Computed values

Within AM05, Ir3Pb2Al (space group P4/mmm) (on the lattice of Ir3Ga2Al) is found to have a density of states within about 0.2 eV of the Fermi level of 0.755 states/eV per atom. Within rVV10, Cu2TeBr6 (space group R-3) is found to have a lowest optical phonon at the zone centre (negative if imaginary) of 41.99 cm⁻¹. monoclinic ordered In₁.₅Ga₀.₅NAs (space group Cm, no. 8) (biaxially strained by +0.5% in the (010) plane) was studied in DFT (r2SCAN), where its longest distance from N to its first shell of neighbours equals 2.264 Å and its strain normal to the (010) plane equals -0.318 %. tetragonal InAl₂BN₄ (space group P4̄2m, no. 111) (under 10 GPa) was studied in HSE06+BSE, where its refractive index at 589 nm with excitons equals 2.397.